According to r2SCAN+rVV10, AlGaN2(010) [wurtzite (10-10)] covered by PrMg2(111) has a minimum distance across the interface d_min of 2.65 angstrom and an interface dipole barrier of -0.716 eV.
According to r2SCAN+rVV10, Zn2SnO4(001) [spinel (100)] covered by Al(100) has a minimum distance across the interface d_min of 1.76 angstrom and an interface dipole barrier of 0.338 eV.
At the r2SCAN+rVV10 level, Li2Te(111) covered by PdTe2(0001) shows a minimum distance across the interface d_min of 2.84 angstrom and an interface dipole barrier of 0.764 eV.
At the r2SCAN+rVV10 level, hexagonal GaN(10-10) covered by LaCu2(10-11) shows a minimum distance across the interface d_min of 2.30 angstrom and an interface dipole barrier of -1.74 eV.
At the r2SCAN+rVV10 level, AlN(10-10) covered by RhTe(10-11) shows a minimum distance across the interface d_min of 2.20 angstrom and an interface dipole barrier of 0.571 eV.
According to r2SCAN+rVV10, P-6m2 WN(0001) on P63/m Si3N4(0001) has a minimum distance across the interface d_min of 1.95 angstrom and an interface dipole barrier of 0.506 eV.
At the r2SCAN+rVV10 level, P63/mmc Ti(0001) on F-43m BAs(111)A, fit 2 shows a minimum distance across the interface d_min of 2.15 angstrom and an interface dipole barrier of 0.833 eV.
According to r2SCAN+rVV10, P21212 Pd7Se4(110) on I-42m Cu2ZnGeSe4(101) has a minimum distance across the interface d_min of 2.38 angstrom and an interface dipole barrier of -0.0757 eV.